Computed values

Calculations on an O atom (in C13H17HfO; bonded to C and Hf, and to Hf of the surface) of the adsorbed product of the step O-H* + Hf(MeCp)2Me(OMe) → O-Hf(MeCp)2(OMe)* + CH4 on monoclinic HfO₂(1̄11) hydroxylated to 2.3 bridged and 2.3 terminal OH groups/nm² (0.76 nm⁻² coverage) with r2SCAN on r2SCAN+rVV10 geometries (remark: the product may have lower forms) yield a net Bader charge of the oxygen atom in the ground state of -1.23 e, a QTAIM charge of O in the presence of the core hole, including the hole's charge of -0.73 e and an adsorbate's uptake of Bader electrons in response to core ionisation (overstates the charge transfer) of 0.18. With r2SCAN, we obtain for H in an interstitial position (Hᵢ) in c-In₂O₃ (charge +1, atom: O with 1 H at 0.99 Å, 4 In at 2.24 to 2.68 Å and 1 O at 2.60 Å, 1.0 Å from the defect) a net Bader charge on O in the ground state of -1.35 e and an O Bader charge variation ΔQ with respect to the perfect lattice of -0.06 e. Calculations on a surface O atom (bonded to H and In, and to Ga of the adsorbate; donating an H bond to O; 0.1 Å above the adsorbate-free surface's top heavy atom) beside reacted GaCl3 (split into Cl2Ga (on O) and Cl (on Zn)) on non-crystalline InGaZnO₄ carrying 6.9 OH per nm² of surface (0.86 nm⁻² coverage) with r2SCAN on r2SCAN+rVV10 geometries (remark: one small patch, and a learned potential made the glass; the surface is metastable, as it has a lower form; other products may be lower) yield a net Bader charge of the oxygen atom in the ground state of -1.31 e and a QTAIM charge of O in the presence of the core hole, including the hole's charge of -0.83 e. With r2SCAN on r2SCAN+rVV10 geometries, we obtain for a surface O atom (bonded to 3 Ir; level with the surface's top heavy atom; one of 4 alike) of p(2×2)-O/Ir(111) (0.25 ML, fcc hollow) a net Bader charge of the oxygen atom in the ground state of -0.79 e and a QTAIM charge of O in the presence of the core hole, including the hole's charge of -0.62 e. With r2SCAN, we obtain for Au on Ga's site in β-Ga2O3 [C2/m] (charge 0, on the Ga site with 6 O at 1.94 to 2.07 Å) a mean QTAIM charge q(O) of 3 atoms 2.0 Å from the centre of the defect of -1.13 e, a q_Bader(O) for one atom 2.1 Å from the defect center of -1.15 e, a mean QTAIM charge q(O) of 2 atoms 2.5 Å from the centre of the defect of -1.28 e, a mean QTAIM charge q(Ga) of 3 atoms 3.1 Å from the centre of the defect of 1.99 e, a q_Bader(Ga) for one atom 3.2 Å from the defect center of 2.00 e and a mean QTAIM charge q(Ga) of 2 atoms 3.3 Å from the centre of the defect of 1.91 e. Calculations on an O atom (in C4H10AlO4; bonded to 2 O) of the adsorbed product of the step O-AlMe(OiPr)* + O3 → O-AlMe(OCMe2-OOOH)* (earlier: AlMe2(OiPr) monomer binds at O-H and loses Me as CH4) on SiO₂(101) (α-cristobalite, single SiOH: 4.9 nm⁻²) (0.61 nm⁻² coverage) with r2SCAN on r2SCAN+rVV10 geometries (remark: the product may have lower forms) yield a net Bader charge of the oxygen atom in the ground state of -0.07 e. With r2SCAN, we obtain for a missing O atom (VO) in HfZrO₄ [#7] (polar orthorhombic phase, Hf and Zr in alternate (001) planes, charge 0, on the O site with 2 Hf at 2.12 to 2.24 Å and 2 Zr at 2.15 to 2.26 Å, atom: O with 2 Hf at 2.10 to 2.17 Å and 2 Zr at 2.17 to 2.33 Å, 2.4 Å from the defect) (remark: the vacancy's electrons may be shared out unevenly) a net Bader charge on O in the ground state of -1.36 e and an O Bader charge variation ΔQ with respect to the perfect lattice of -0.02 e. With r2SCAN, we obtain for H in an interstitial position complexed with H in an interstitial position (Hᵢ–Hᵢ) in alpha-Al₂O₃ [#167] (defect charge of +2) a q_Bader(O) for one atom 2.4 Å from the defect center of -1.64 e, a q_Bader(Al) for one atom 2.6 Å from the defect center of 2.51 e, a q_Bader(Al) for one atom 3.0 Å from the defect center of 2.52 e, a q_Bader(O) for one atom 3.1 Å from the defect center of -1.69 e, a q_Bader(O) for one atom 3.2 Å from the defect center of -1.69 e and a q_Bader(O) for one atom 3.3 Å from the defect center of -1.69 e. With r2SCAN on r2SCAN+rVV10 geometries, we obtain for an O atom (in C2H4O; bonded to C, and to Si of the surface) of reacted MeCHO (inserted into a surface Si-N bond) on a-Si₃N₄ with 4.3 NH₂/nm² and 4.3 NH/nm² (0.86 nm⁻² coverage) (remark: one small patch, and a learned potential made the glass; the surface is metastable, as it has a lower form; other products may be lower) a net Bader charge of the oxygen atom in the ground state of -1.41 e, a QTAIM charge of O in the presence of the core hole, including the hole's charge of -0.81 e and an adsorbate's uptake of Bader electrons in response to core ionisation (overstates the charge transfer) of 0.33. Calculations on N incorporated on the O sublattice complexed with H in an interstitial position (N(O)–Hᵢ) in rutile SnO₂ (charge 0, atom: O with 3 Sn at 2.04 to 2.08 Å, 2.7 Å from the defect) with r2SCAN yield a net Bader charge on O in the ground state of -1.29 e and an O Bader charge variation ΔQ with respect to the perfect lattice of 0.00 e. Calculations on an O atom (in CO; bonded to C) of reacted W(CO)6 (split into C5O5W (on Co and Si) and CO (on Co)) on clean CoSi₂(111) with the surface stacking sequence Si/Co/Si (0.91 nm⁻² coverage) with r2SCAN on r2SCAN+rVV10 geometries (remark: other products may be lower) yield a net Bader charge of the oxygen atom in the ground state of -1.14 e, a QTAIM charge of O in the presence of the core hole, including the hole's charge of -0.72 e and an adsorbate's uptake of Bader electrons in response to core ionisation (overstates the charge transfer) of 0.98. With r2SCAN on r2SCAN+rVV10 geometries, we obtain for an O atom (bonded to C) of gaseous benzaldehyde (single molecule in vacuum) a net Bader charge of the oxygen atom in the ground state of -1.13 e and a QTAIM charge of O in the presence of the core hole, including the hole's charge of -0.66 e. Calculations on Ta incorporated on the Zn sublattice (TaZn) in B4 ZnO (charge +3, atom: O with 1 Ta at 1.90 Å and 3 Zn at 2.08 to 2.21 Å, 1.9 Å from the defect) with r2SCAN yield a net Bader charge on O in the ground state of -1.23 e and an O Bader charge variation ΔQ with respect to the perfect lattice of 0.04 e. With r2SCAN on r2SCAN+rVV10 geometries, we obtain for an O atom (in H2O4Ru; bonded to Ru, and to 2 Si of the surface; one of 2 alike) of reacted RuO4 (split into Ru (on Si), 2 × OH (with H from the slab, on Si) and 2 × O (on Si)) on H/Si(111) (1 ML, one H on each top Si) (0.87 nm⁻² coverage) (remark: other products may be lower; less sure, as electrons probably drifted into a level that the hole pulls down) a QTAIM charge of O in the presence of the core hole, including the hole's charge of -0.98 e and an adsorbate's uptake of Bader electrons in response to core ionisation (overstates the charge transfer) of 0.33. With r2SCAN, we obtain for F incorporated on the O sublattice (FO) in B1 MgO (charge +1, atom: O with 6 Mg at 2.08 to 2.14 Å, 2.9 Å from the defect) a net Bader charge on O in the ground state of -1.66 e and an O Bader charge variation ΔQ with respect to the perfect lattice of 0.01 e. With r2SCAN, we obtain for a vacancy of Be next to a vacancy of O in wurtzite BeO [P63mc] (charge 0, atom: O with 3 Be at 1.54 to 1.56 Å, 1.8 Å from the defect) a net Bader charge on O in the ground state of -1.69 e and an O Bader charge variation ΔQ with respect to the perfect lattice of 0.03 e. Calculations on O trapped at a vacancy of Ta in TaN [#187] (O with 2 Ta and 4 N neighbors) with r2SCAN yield a Bader charge on O of -1.07 e and a volume of the O atom's Bader basin of 9.4 Å3. With r2SCAN on r2SCAN+rVV10 geometries, we obtain for an O atom (bonded to Ru, and to Al and 2 Ru of the surface; one of 4 alike) of intact adsorbed RuO4 on pristine RuAl(110) (1.00 nm⁻² coverage) (remark: partly dissociated, with a bond stretched by over 18%; at best metastable, as a reacted form is lower) a net Bader charge of the oxygen atom in the ground state of -1.06 e, a QTAIM charge of O in the presence of the core hole, including the hole's charge of -0.75 e and an adsorbate's uptake of Bader electrons in response to core ionisation (overstates the charge transfer) of 0.79. With r2SCAN, we obtain for Si incorporated on the Zr sublattice complexed with a native O interstitial (Si(Zr)–Oᵢ) in monoclinic ZrO₂ [#14] (q = -2, 3-fold coordinated O site, host O–Zr bond lengths 2.05–2.16 Å) a q_Bader(O) for one atom 0.5 Å from the defect center of -1.32 e, a q_Bader(Zr) for one atom 1.7 Å from the defect center of 2.64 e, a q_Bader(O) for one atom 2.2 Å from the defect center of -1.46 e, a q_Bader(O) for one atom 2.3 Å from the defect center of -1.35 e, a q_Bader(O) for one atom 2.4 Å from the defect center of -1.32 e and a mean QTAIM charge q(Zr) of 2 atoms 2.4 Å from the centre of the defect of 2.65 e. Calculations on O incorporated on the C sublattice complexed with a missing Si atom (OC–VSi) in 4H-SiC (4H polytype, charge -2, on the Si site with 4 C at 1.88 to 1.89 Å and the C site with 4 Si at 1.88 to 1.90 Å, atom: O with 3 Si at 1.83 Å, part of the defect) with r2SCAN yield a net Bader charge on O in the ground state of -1.67 e. Calculations on an O atom (bonded to C, and to Si and Ti of the surface) of intact adsorbed acetone on bare (001) surface of C54-TiSi₂ (0.64 nm⁻² coverage) with r2SCAN on r2SCAN+rVV10 geometries (remark: the thin slab distorts; the surface is metastable, as it has a lower form) yield a net Bader charge of the oxygen atom in the ground state of -1.34 e, a QTAIM charge of O in the presence of the core hole, including the hole's charge of -0.83 e and an adsorbate's uptake of Bader electrons in response to core ionisation (overstates the charge transfer) of 0.45. Calculations on a vacancy of O in HfSiO4 [I41/amd] (charge +2, atom: O with 2 Si at 1.65 to 1.76 Å and 1 Hf at 2.29 Å, 4.2 Å from the defect) with r2SCAN yield a net Bader charge on O in the ground state of -1.61 e and an O Bader charge variation ΔQ with respect to the perfect lattice of -0.13 e. With r2SCAN on r2SCAN+rVV10 geometries, we obtain for an O atom (bonded to H, and to Si of the surface) of intact adsorbed OH on bare NiSi(010), in the setting Pnma, whose b is the shortest axis (coverage 0.89 per nm²) (remark: the thin slab distorts; the surface is metastable, as it has a lower form) a net Bader charge of the oxygen atom in the ground state of -1.47 e, a QTAIM charge of O in the presence of the core hole, including the hole's charge of -1.13 e and an adsorbate's uptake of Bader electrons in response to core ionisation (overstates the charge transfer) of 0.32. With r2SCAN on r2SCAN+rVV10 geometries, we obtain for an O atom (bonded to C) of intact adsorbed CO on Ru(0001), with a full layer of H in fcc hollows (coverage 0.99 per nm²) a net Bader charge of the oxygen atom in the ground state of -1.12 e, a QTAIM charge of O in the presence of the core hole, including the hole's charge of -0.71 e and an adsorbate's uptake of Bader electrons in response to core ionisation (overstates the charge transfer) of 0.87.